{"compound": "α-AlF3(01-12) at its fivefold site", "system": "reaction Al* + 3 F* + pyridine(g) → Al vacancy + AlF3(py)(g) (py = pyridine) at a top Al atom (originally bonded to 5 F), 1.92 nm² cell", "method": "ωB97M-V//r2SCAN+rVV10", "remark": "not checked against measurements", "overall reaction energy per atom removed [eV]": 3.53}